DFT results

bare ruthenium(0001), reaction C2H5O* → C2H5* + O* at a full inhibitor layer of ethanol (bound by EtOH → C2H5O* + ½ H2; 5.7 per nm²), 1.57 nm² surface unit cell / rev-vdW-DF2//r2SCAN+rVV10 (remark: r2SCAN+rVV10 missed its lab check on layers' densities and losses; the products may lie far above their lowest places; the reference surface relaxed to a lower form) / heat of reaction at the DFT energy level (ΔE), to adsorbed products 0.35 eV
Mo(CH₂CHCH₂)(CO)* → Mo(CO)* + CH₂CHCH₂* on Mo(111) / RPBE//rev-vdW-DF2 (remark: this method puts whole depositions too far uphill) / energy of reaction with all species adsorbed separately 0.41 eV